{"compound": "orthorhombic Nb-W compound NbW2", "space_group": "Fmmm, No. 69", "system": "(010)-oriented surface, 4.6 Å thick film", "method": "PBE", "work function [eV]": 4.54}
{"compound": "orthorhombic iron monoboride", "space_group": "Pnma, No. 62", "system": "(001)-oriented surface, 4.0 Å thick film", "method": "PBEsol", "work function [eV]": 4.87, "measured": "FeB (Pnma): work function 3.6 eV"}
{"compound": "ruthenium", "system": "(10-10)-oriented surface, 7.0 Å thick film", "method": "PBEsol", "work function [eV]": 4.95, "measured": "work function 4.6 eV (single crystal, (10-10) face, recommended from several methods)"}
{"compound": "tetragonal Zr-Ag compound Zr2Ag", "space_group": "I4/mmm, No. 139", "system": "(001)-oriented surface, 11.9 Å thick film", "method": "PW91", "work function [eV]": 3.88}
{"compound": "orthorhombic La-Ni-Ga compound LaNiGa2", "space_group": "Cmmm, No. 65", "system": "(100)-oriented surface, 4.3 Å thick film", "method": "PBE", "work function [eV]": 3.39}
{"compound": "orthorhombic cobalt nickel silicide CoNiSi2", "space_group": "Pmc21, No. 26", "system": "(010)-oriented surface, 23.0 Å thick film", "method": "rev-vdW-DF2", "work function [eV]": 4.46}
{"compound": "hexagonal indium", "space_group": "P63/mmc, No. 194", "system": "(0001)-oriented surface, 5.4 Å thick film", "method": "PBEsol", "work function [eV]": 4.09, "measured": "In (tetragonal, I4/mmm): work function 4.12 eV"}
{"compound": "orthorhombic tungsten tin telluride WSnTe4", "space_group": "Imma, No. 74", "system": "(110)-oriented surface, 8.4 Å thick film", "method": "PBEsol", "work function [eV]": 4.91}
{"compound": "hexagonal Bi-Pd compound BiPd", "space_group": "P63/mmc, No. 194", "system": "(10-10)-oriented surface, 11.1 Å thick film", "method": "PW91", "work function [eV]": 4.23}
{"compound": "monoclinic Ni-Al compound NiAl5", "space_group": "C2/m, No. 12", "system": "(100)-oriented surface, 6.7 Å thick film", "method": "r2SCAN", "work function [eV]": 4.16}
{"compound": "orthorhombic Ag3Sn", "system": "(100)-oriented surface, 9.5 Å thick film", "method": "PBE+D3", "work function [eV]": 4.44}
{"compound": "hexagonal Hf-Li-Ga compound HfLiGa", "space_group": "P-6m2, No. 187", "system": "(11-20)-oriented surface, 4.4 Å thick film", "method": "PBEsol", "work function [eV]": 3.29}
{"compound": "GeSi5Ta3", "system": "(001) film, t_film ≈ 13 Å, surface ∥ parent {0001}_hex, Sn replacing the outermost Si", "method": "r2SCAN", "work function [eV]": 4.28}
{"compound": "MnP-type palladium monogermanide", "system": "(100)-oriented surface, 11.4 Å thick film", "method": "r2SCAN", "work function [eV]": 4.73}
{"compound": "orthorhombic tantalum vanadium phosphide TaVP2", "space_group": "Imm2, No. 44", "system": "(010)-oriented surface, 9.9 Å thick film", "method": "PBE", "work function [eV]": 4.75}
{"compound": "MoAs2", "space_group": "I4/mmm", "system": "(100) surface, 8.4 Å film", "method": "RPBE", "work function [eV]": 4.27}